DFT (r2SCAN) run on zinc-blende SiGe (F-43m), Rh on Si's site, an ordered alloy, net spin 0 μB at charge +1 and 1 μB at charge 0 (remark: the same atoms are lower as another defect; such energies were too low in their lab check) finished: vertical emission energy if radiative (electron capture at charge +1) = 0.38 eV, vertical photoionization energy (electron release from charge 0) = 0.53 eV, vertical emission energy if radiative (hole capture at charge 0) = 0.24 eV, vertical photoionization energy (hole release from charge +1) = 0.39 eV
DD-r2SCAN run on monoclinic ZrO2, point defect Cr_{Zr}, total magnetic moment 0 μB for q = +2 and 1 μB for q = +1 (remark: the same atoms are lower as another defect; the spin is unsure; a lower electronic state was found; such values missed their lab check) finished: vertical emission energy if radiative (electron capture at charge +2) = 4.10 eV
DD-r2SCAN run on α-quartz SiO2, point defect Zn_{Si}, total magnetic moment 0 μB for q = 0 and 1 μB for q = -1 (remark: a lower electronic state was found; such values missed their lab check) finished: vertical emission energy if radiative (electron capture at charge 0) = 1.06 eV, vertical photoionization energy (electron release from charge -1) = 10.49 eV, vertical emission energy if radiative (hole capture at charge -1) = 0.09 eV, vertical photoionization energy (hole release from charge 0) = 9.52 eV
DD-r2SCAN run on baddeleyite-type HfO2, point defect Hg_{Hf}, total magnetic moment 0 μB for q = +2 and 1 μB for q = +1 (remark: the host also self-traps holes; such values missed their lab check) finished: vertical emission energy if radiative (hole capture at charge +1) = 0.15 eV, vertical photoionization energy (hole release from charge +2) = 2.49 eV
DD-r2SCAN run on diamond-cubic Ge (Fd-3m), Ag on Ge's site, net spin 1 μB at charge -2 and 0 μB at charge -3 (remark: one charge would lose its carrier to a band; such values missed their lab check) finished: vertical emission energy if radiative (hole capture at charge -3) = 0.67 eV
HISS run on hexagonal GaN, V_{N}-Sn_{Ga} pair, total magnetic moment 0 μB for q = +2 and 1 μB for q = +1 (remark: such values missed their lab check) finished: vertical emission energy if radiative (electron capture at charge +2) = 0.31 eV, vertical photoionization energy (electron release from charge +1) = 1.81 eV, vertical emission energy if radiative (hole capture at charge +1) = 2.24 eV, vertical photoionization energy (hole release from charge +2) = 3.75 eV
DD-r2SCAN run on beta-Si3N4 (P63/m, No. 176), point defect Cd_{Si}, total magnetic moment 1 μB for q = -1 and 0 μB for q = -2 (remark: such values missed their lab check) finished: vertical emission energy if radiative (electron capture at charge -1) = 3.96 eV, vertical photoionization energy (electron release from charge -2) = 5.74 eV, vertical emission energy if radiative (hole capture at charge -2) = 1.21 eV, vertical photoionization energy (hole release from charge -1) = 2.99 eV
DD-r2SCAN run on 4H-SiC, V_{Si}-F_{C} pair, at the h site of Si and the k site of C, spin moment 1 μB in charge state +2 and 2 μB in charge state +1 (remark: may be a broken-symmetry spin state; such values missed their lab check) finished: vertical emission energy if radiative (electron capture at charge +2) = 2.27 eV, vertical photoionization energy (electron release from charge +1) = 2.83 eV, vertical emission energy if radiative (hole capture at charge +1) = 0.67 eV, vertical photoionization energy (hole release from charge +2) = 1.23 eV
HISS run on InGaZnO4 (P2/m), Tc on Ga's site, with its cations ordered, net spin 1 μB at charge +3 and 2 μB at charge +2 (remark: such values missed their lab check) finished: vertical emission energy if radiative (electron capture at charge +3) = 2.39 eV, vertical photoionization energy (hole release from charge +3) = 1.66 eV